Computed values

tetragonal ScFeNiSi2 in I-4m2 by r²SCAN => largest spin moment within a sphere 1.57 μB
BaSr2As2 in P-3m1 by r2SCAN + SOC => valence spin splitting 0.00 meV, valence spin splitting coefficient α 0.00 eV Å, conduction spin splitting 0.00 meV, conduction spin splitting coefficient α 0.00 eV Å
hexagonal Li2IrSi3 in P6_3/mmc by r²SCAN => bulk modulus 123 GPa
hexagonal LaMgZn2 in P6_3/mmc by r²SCAN => nearest neighbours (Zn–Zn) 2.66 Å, nearest neighbours (Mg–Zn) 2.94 Å, nearest neighbours (La–Zn) 3.05 Å
HfPt6Sn in P4/mmm by r²SCAN => unscreened plasma energy of free electrons 1.97 eV, least unscreened plasma energy over polarisations 1.87 eV, lowest plasmon 13.52 eV, sunlight absorbed by an opaque piece 43 %, daylight through a 10 nm film 15 %, width of hyperbolic range 0.00 eV
trigonal CsAgAl2Br8 in P-3 by r2SCAN+rVV10 => electron density of states mass 0.37 m_e, effective density of conduction states at 300 K 5.6e+18 per cm³, distance to the next conduction band 1.41 eV, hole mass 4.4 m_e, hole density of states mass 9.4 m_e, effective density of valence states at 300 K 7.3e+20 per cm³
orthorhombic AgMgPt2O6 in Cmmm by HSE06 => theoretical least direct gap 1.78 eV, theoretical band gap with spin-orbit coupling 1.71 eV
Ca4FeNi2C5 in C2/m by r²SCAN => elastic constant (C11) 138 GPa, elastic constant (C12) 28.0 GPa, elastic constant (C13) 92.4 GPa, elastic constant (C22) 176 GPa, elastic constant (C23) 37.2 GPa, elastic constant (C33) 114 GPa
NbWB3 in Cmcm by r²SCAN => interband ε2 (3 eV) 12, interband ε2 (5 eV) 11
trigonal Mg2ZnO3 in P-3m1 by HSE06 => theoretical band gap 4.97 eV
rhombohedral Cs4KLiGa2F12 in R-3m by r²SCAN => quadrupole coupling size (Li) 0.085 MHz, highest NQR line (Li) 0.042 MHz, field gradient Vzz (Ga) -0.56 ×10²¹ V/m², field gradient's asymmetry (Ga) 0.00, quadrupole coupling size (Ga) 2.33 MHz, highest NQR line (Ga) 1.16 MHz
monoclinic RhPdZn4 in C2/m by r²SCAN => elastic constant (C46) -1.9 GPa
Ba2VO4 in I4/mmm by HSE06 => theoretical band gap 2.69 eV
triclinic C8H24AsInSi2 in P-1 by r2SCAN+rVV10 => mean Bader charge (In) 1.11 e, mean Bader charge (Si) 2.71 e, mean Bader charge (C) -0.70 e, mean Bader charge (As) -1.39 e, mean Bader charge (H) 0.02 e
rhombohedral Ba2AuGa in R3m by r2SCAN+rVV10 => net moment 0.12 μB per atom
monoclinic Cu2AsPO7 in Cm by HSE06 => theoretical band gap 4.18 eV
hexagonal Ra2Zn2Sb2O in P6_3/mmc by r2SCAN+rVV10 => electrons per atom (filled shells, O 2p) 5.4, band centre from the valence band top (filled shells, O 2p) -3.04 eV
Na3CrSiO4(CO3) in P21/m by r2SCAN+U => electrons per atom (filled shells, Cr 3d) 4.1, band centre from the valence band top (filled shells, Cr 3d) -2.06 eV, electrons per atom (filled shells, Si 3p) 0.9, band centre from the valence band top (filled shells, Si 3p) -4.48 eV, electrons per atom (filled shells, C 2p) 1.4, band centre from the valence band top (filled shells, C 2p) -7.30 eV
tetragonal Ti5Ga2Al in I4/mmm by r²SCAN => mean Bader charge (Ti) 0.65 e, mean Bader charge (Ga) -1.03 e, mean Bader charge (Al) -1.17 e
orthorhombic Ta2NbIr in Ama2 by r²SCAN => energy of formation -0.53 eV per atom
orthorhombic WRh2Ir in Ama2 by r²SCAN => reflectance (450 nm) 65 %, reflectance (550 nm) 62 %, reflectance (633 nm) 61 %, reflectance (650 nm) 61 %
monoclinic Rb3NaAg2Sb2 in Pm by r2SCAN+rVV10 => mean Bader charge (Rb) 0.72 e, mean Bader charge (Na) 0.81 e, mean Bader charge (Ag) -0.33 e, mean Bader charge (Sb) -1.15 e
BaSiAs2 in C2/c by r2SCAN + SOC => valence spin splitting 0.00 meV, valence spin splitting coefficient α 0.00 eV Å, conduction spin splitting 0.00 meV, conduction spin splitting coefficient α 0.00 eV Å
BaPdGaAl in R3m by r²SCAN => field gradient Vzz (Al) 3.41 ×10²¹ V/m², field gradient's asymmetry (Al) 0.00, quadrupole coupling size (Al) 12.1 MHz, highest NQR line (Al) 3.63 MHz